DFT results

Compound & Symmetry & System & Method & Remark & Formation enthalpy [eV] \\
\hline
In2GaPAs2 & P3m1 & neutral Ga-on-As antisite (next to 3 Ga and 1 In), 24-atom cell, from the pure elements & PBE & doubtful & 1.6 \\
Fe4RhCo3 & P4/mmm & neutral Co vacancy (site 3 of 3), 32-atom cell, from the pure elements & PBEsol & - & 1.8 \\
ordered W0.25Mo0.75S2 & Pmm2 & W(Mo) (q = 0) defect (site 2 of 3), 24-atom supercell, referenced to the pure elements & rev-vdW-DF2 & - & 0.2 \\
C14 CaMg2 & - & Mg(Ca) (q = 0) defect, Mg-rich case, periodic cell with 36 atoms & PET-OMat-S (machine-learned potential) & - & 0.2 \\
Mg2CdZnTe4 (magnesium cadmium zinc telluride) & P3m1 & V(Cd) (q = 0) defect, 32-atom supercell, referenced to the pure elements & WC & doubtful: it includes the strain energy of another functional's geometry & 2.3 \\
TiNb3Al2C2 (titanium niobium aluminum carbide) & P3m1 & V(C) (q = 0) defect (next to 3 Nb and 3 Ti), 32-atom supercell, referenced to the pure elements & PET-OMat-S (machine-learned potential) & - & 2.9 \\
2H-MoTe2 & P63/mmc & neutral Te interstitial, 24-atom cell, Mo-rich & rev-vdW-DF2 & doubtful & 4.3 \\
Rb2Mg2SbBi & P4mm & neutral Sb-on-Bi antisite, 24-atom cell, from the pure elements & LDA & - & -0.3 \\
Ge3Si5 & Amm2 & neutral Ge vacancy (site 2 of 2), 32-atom cell, Si-rich & PET-OMat-S (machine-learned potential) & - & 2.8 \\
Ge4Si3 & R3m & V(Ge) (q = 0) defect (site 6 of 8), Ge-rich case, periodic cell with 42 atoms & rev-vdW-DF2 & doubtful: it includes the strain energy of another functional's geometry & 1.6 \\
ordered In0.25Ga0.75Sb & P-43m & Sb(Ga) (q = 0) defect, 32-atom supercell, referenced to the pure elements & PET-MAD-S 1.6 (machine-learned potential) & - & 1.6 \\
Mo-Ir-Cu compound Mo6IrCu & P4/mmm & V(Cu) (q = 0) defect, 32-atom supercell, referenced to the pure elements & PBE & - & 2.5 \\
Ti2CN & Amm2 & neutral C vacancy (site 2 of 3), 24-atom cell, from the pure elements & PBEsol & - & 0.8 \\
alpha-lithium metagallate & - & H(i) (q = 0) defect, 28-atom supercell, referenced to the pure elements & LDA & - & 3.0 \\
PbSiGe2 & R3m & neutral Pb-on-Si antisite, 28-atom cell, from the pure elements & PBEsol & - & 0.2 \\
Ir-Pt-Al compound IrPt3Al6 & P3m1 & V(Pt) (q = 0) defect (site 2 of 3), 30-atom supercell, referenced to the pure elements & PBE & doubtful: it includes the strain energy of another functional's geometry & 2.8 \\
Al2B3N5 & C2 & V(N) (q = 0) defect (site 2 of 3), 30-atom supercell, referenced to the pure elements & MACE-MPA-0 (machine-learned potential) & - & 4.9 \\
LiC6 (lithium carbide) & P6/mmm & N(i) (q = 0) defect, Li-rich case, periodic cell with 42 atoms & r²SCAN & - & 5.2 \\
ordered Sn0.2Si0.3Ge0.5 & I-4m2 & V(Sn) (q = 0) defect, 30-atom supercell, referenced to the pure elements & MACE-MPA-0 (machine-learned potential) & - & 1.3 \\
ZrO2 (zirconium(IV) oxide) & P42/nmc & V(O) (q = 0) defect, Zr-rich case, periodic cell with 24 atoms & PET-OMat-S (machine-learned potential) & - & 0.8 \\
WS2 (tungsten(IV) sulfide) & - & V(S) (q = 0) defect in a sheet, S-rich case, periodic cell with 36 atoms & PET-OMat-S (machine-learned potential) & - & 3.0 \\
HfSeTe & P3m1 & V(Te) (q = 0) defect, 27-atom supercell, referenced to the pure elements & PBE+D3(BJ) & - & 2.8 \\
MgO & R-3m & neutral O vacancy, under -2.4% of biaxial strain in the (111) plane, 32-atom cell, Mg-rich & SevenNet-l3i5 (machine-learned potential) & - & 1.8 \\
ordered W0.25Mo0.75Se2 & P-6m2 & Se(i) (q = 0) defect, 36-atom supercell, referenced to the pure elements & LDA & doubtful: it includes the strain energy of another functional's geometry & 2.0 \\
delafossite copper indium oxide & R-3m & In(Cu) (q = 0) defect, biaxially strained by -2% in the (0001) plane, supercell of 28 atoms, pure-element chemical potentials & PBE+D4 & doubtful: it includes the strain energy of another functional's geometry & -0.2 \\
w-boron nitride & P63mc & Li(i) (q = 0) defect, in-plane strain: +1.5% biaxial, plane: (0001), cell size: 36 atoms, μ_B at the B-rich limit & PBE & doubtful: it includes the strain energy of another functional's geometry & 7.7 \\
ordered Ta0.5Nb0.5C & R-3m & V(Nb) (q = 0) defect, 32-atom supercell, referenced to the pure elements & PBE & - & 4.6 \\
TaNbP4 & Cm & neutral Ta-on-Nb antisite, 36-atom cell, from the pure elements & SevenNet-0 (machine-learned potential) & - & 0.1 \\
WMoS3Se & P3m1 & V(S) (q = 0) defect (site 3 of 6), 36-atom supercell, referenced to the pure elements & optB88-vdW & doubtful: it includes the strain energy of another functional's geometry & 3.2 \\
Ni-Cu-Al compound NiCuAl & P3m1 & Cu(Ni) (q = 0) defect, 27-atom supercell, referenced to the pure elements & RPBE & doubtful: it includes the strain energy of another functional's geometry & 0.4 \\
Li2LuIn & Fm-3m & neutral Lu vacancy, 32-atom cell, from the pure elements & PBE & - & 0.3 \\
delta′-niobium(III) nitride & P63/mmc & V(N) (q = 0) defect, N-rich case, periodic cell with 36 atoms & PBE & - & 2.6 \\